Simulation summary

SiBrCl₃(a) → SiBrCl₂(a) + Cl(a) on the Si-terminated (112) face of the tetragonal polymorph of WSi₂ by harmonic transition-state theory on RPBE//rev-vdW-DF2 (remark: a lower path, on which other bonds change too, may exist; the reactant is unbound in this method, so this means little) -> log10 of the forward rate constant in s⁻¹ at 200 °C 4.6, log10 of the forward rate constant in s⁻¹ at 300 °C 6.2, log10 of the forward rate constant in s⁻¹ at 400 °C 7.3
gas-phase reaction SiCl(CH3)3 + Si(NH2)(OSiH3)3 → Si(CH3)3(NHSi(OSiH3)3) + HCl, second reactant: a molecular model of an amino group on oxide; surface modeled: silicon oxynitride by PW6B95-D3(BJ)//ωB97X-D3(BJ) (remark: not checked against measurements) -> singlet TS enthalpy at 298 K with respect to the isolated reactants (step 1 of 2) 67.3 kJ mol⁻¹
2H-MoS₂, N on the S site complexed with a missing S atom (N_S–v_S), 2H polytype, at the measured lattice, charge +1, C3v symmetry, local vibrational mode: the highest of 2, 2-fold degenerate by r2SCAN (remark: the structure may be metastable in r2SCAN) -> harmonic ¹⁴N → ¹⁵N isotope shift for the defect N atom -21.9 cm-1
gallium-doped 3C-SiC (F-43m) with [Ga_Si] = 4.5×10²⁰ cm⁻³ (0.926% of that sublattice), non-SOC calculation, ordered array of neutral impurities, host at its undoped r2SCAN lattice constants by r2SCAN (remark: not checked against measurements) -> v_doped/v_undoped (band velocity at the Fermi surface, supercell folding corrected) 0.91, unfolded spectral weight at the Fermi level 71 %, proportion of the band's wavefunction weight on Ga sites at E = EF 3.8 %, percentage contribution of the replaced atom to the undoped band at the Fermi level 0.3 %
RuI3 in Pmmn by rev-vdW-DF2 -> highest phonon wavenumber, LO-TO splitting not included 230 cm-1, phonon zero-point energy 0.021 eV per atom, molar vibrational entropy at 298 K (per mole of formula units) 179.7 J/(mol K)
Cu adatom on a free-standing 1T-TiS₂ monolayer containing a single top-layer S vacancy, at the transition state for crossing the sheet by r2SCAN+rVV10 (remark: the spin state depends on the k-mesh) -> μ_Cu (Hirshfeld) 0.03 μB, total magnetisation 0.91 μB
amorphous InGaZnO4 (cooled at 270 K/ps), In atom (bonded to 5 O; 3.04 Å from the defect) at an O vacancy (charge 0; the missing O was bonded to 2 In and 1 Ga; nearest metals Ga at 1.7 Å, In at 2.0 Å, In at 2.5 Å, Zn at 2.9 Å and In at 3.0 Å) by HSE06 on r2SCAN geometries (remark: such values missed their lab check, which had only other elements; a learned potential made the glass; the sign means little, as η is near 1) -> ¹¹⁵In nuclear quadrupole coupling constant (C_Q) -387 MHz
180° domain wall on the (112̄0) plane in wurtzite Al₀.₉₁₇Y₀.₀₈₃N, inversion domain boundary of armchair type, one random atomic arrangement on 240 sites, no configurational averaging by r2SCAN+rVV10 (remark: not checked against measurements) -> domain wall formation energy (DWE) 246 mJ/m², average barrier to domain-wall displacement by one step with the wall constrained to stay planar 272 mJ/m²
Si dangling bond backed by two C and one N near the nitrided SiO2/4H-SiC(11-20) interface, 0.6 Å into the 4H-SiC from interface 1, total charge 0, reaction: Si• + HCl → Si-Cl + H by HISS (remark: one path at one site in one model; the products have a lower arrangement; not checked against measurements) -> energy of the transition state relative to the final state 0.40 eV
gas-phase ion-pair formation e⁻ + InMe2(OtBu) → InMe2⁺ + OtBu⁻ + e⁻ by B2GP-PLYP-D3(BJ)//ωB97X-D3(BJ) (remark: not checked against measurements) -> thermodynamic energy threshold E_thr at 0 K 7.51 eV
bare Pt(111), surface Pt atom (bonded to 9 Pt, and to Mo of the adsorbate; 0.1 Å above the adsorbate-free surface's top heavy atom; one of 2 alike) beside the adsorbed product of the step MoO2Cl* → MoO2* + Cl* (earlier: MoO2Cl2 dissociates at its bond to Cl), coverage 0.94 per nm² by r2SCAN+rVV10 (remark: the program warned about the relaxation's electronic state; the product may have lower forms) -> smallest bond length d(Pt–Pt) 2.68 Å, max. Pt-Pt bond distance 2.95 Å, surface–adsorbate Pt–Mo bond length 2.49 Å
a-SiOₓ (x = 1.5, Si₄₄O₆₆ model), one H2O molecule, passing through a ring of 6 Si and 6 O at one periodic cell's bottleneck, centred 2.13 Å from the nearest atom of the undisturbed structure, closest contact 1.79 Å between H of the gas and O of the glass by PBE0-D3(BJ) on r2SCAN+rVV10 geometries (remark: not checked against measurements; the glass is a bond-switching model) -> permeation barrier (highest point on the lowest-barrier path through the glass, relative to the free gas) 0.76 eV, Ea for diffusion (highest transition state on the easiest route through the glass vs. the most stable site) 1.33 eV